First-principles data

At the G0W0 from r2SCAN, with spin-orbit coupling where it matters, averaged at 300 K, over all directions level, orthorhombic BaCaMgP₂ in Cmc2₁, orthorhombic (start: r²SCAN, carriers: electrons) shows a mean electron mass by G0W0 of 0.42 mₑ.
At the G0W0 from r2SCAN, with spin-orbit coupling where it matters, averaged at 300 K, over all directions level, Ga2Si3O9 in P-1 (start: r²SCAN, carriers: electrons) shows a mean electron mass by G0W0 of 0.39 mₑ.
According to G0W0 from r2SCAN, with spin-orbit coupling where it matters, averaged at 300 K, over all directions, monoclinic CaLu₂ZrTe₆ in C2/m, monoclinic (start: r²SCAN, carriers: electrons) has a mean electron mass by G0W0 of 0.53 mₑ.